DFT results

compound & symmetry & case & theory & remark & result & experimental value \\
\hline
Hf3Zn2In & P4/mmm & - & mBEEF & - & density of states within about 0.2 eV of the Fermi level 0.783 states/eV per atom & - \\
BaAg2GaGe(100) slab & P4/nmm & 9.1 Å slab & r2SCAN-L & doubtful: it includes the strain energy of another functional's geometry & surface energy 0.75 J/m² & - \\
W2N3 (ditungsten trinitride) & P63/mmc & nanosheet, 1 monolayer & r2SCAN+D3(BJ) & - & work function 7.19 eV & - \\
RbLiCl2 & P4/nmm & neutral Li interstitial, 32-atom cell, from the pure elements & vdW-DF3-opt2 & doubtful: it includes the strain energy of another functional's geometry & formation energy 1.48 eV & - \\
Y3Si2 & P4/mbm & neutral He at an interstitial site (He_i), 30-atom simulation cell & DFT-r2SCAN & - & density of states within about 0.4 eV of the Fermi level 0.754 states/eV per atom & - \\
PdIn4 & P4/nbm & (101) surface, 8.5 Å film & DFT-r2SCAN & doubtful: it includes the strain energy of another functional's geometry & surface energy 0.63 J/m² & - \\
Ti2Ru3Ni2Al3 & P4mm & substitutional Pd impurity at the Ni site (Pd_Ni) (next to 4 Al, 4 Ni, 2 Ru and 4 Ti), sublattice concentration 1/8 & SevenNet-0 (machine-learned potential) & - & substitution energy -0.25 eV & - \\
Pd18Tl2In25 & R3m & far configuration & DFT-HSE06 & doubtful: it includes the strain energy of another functional's geometry & interaction energy of the pair (negative for attraction) 0.006 eV & - \\
Mg3Y3Cu2Zn & P31m & substitutional Fe impurity at the Cu site (Fe_Cu), sublattice concentration 1/6 & DFT-PBEsol & - & substitution energy 0.87 eV & - \\
Ag3PTe4(110) slab & Pmn21 & 11.3 Å slab & DFT-r2SCAN & - & ionization potential 5.10 eV & - \\
Ta3W2N5 & Amm2 & neutral missing Ta atom (V_Ta) (site 3 of 3), 50-atom simulation cell & HISS & - & density of states within about 0.4 eV of the Fermi level 0.215 states/eV per atom & - \\
Fr2PdBr6 & Fm-3m & neutral missing Br atom (V_Br), 36-atom simulation cell & DFT-PBEsol & - & net spin moment of the cell 1 μB; largest spin moment on one atom 0.379 μB & - \\
Ag2SnS2Se & Cmc21 & - & DFT-r2SCAN & - & hole mass (harmonic mean over directions) 0.242 m_e & - \\
GeSe2 & I-42d & Co substituting for Ge, 1 in 10 & DFT-HSE06 & - & computed gap between filled and empty levels 0.505 eV; net spin moment of the cell 3 μB; largest spin moment on one atom 2.263 μB & - \\
zinc-blende gallium(III) antimonide & - & substitutional W impurity at the Ga site (W_Ga), sublattice concentration 1/16 & sX-LDA & doubtful: the k-mesh, or the interpolation on it, may be too coarse & computed widest gap near the Fermi level 0.464 eV; net spin moment of the cell 3 μB; largest spin moment on one atom 1.816 μB & undoped GaSb (sphalerite, F-43m): band gap = 0.68 eV (298 K) \\
Co4NiAl5 & P4/mmm & - & MACE-MPA-0 (machine-learned potential) & without LO-TO splitting & highest zone-center phonon frequency 366 cm⁻¹ & - \\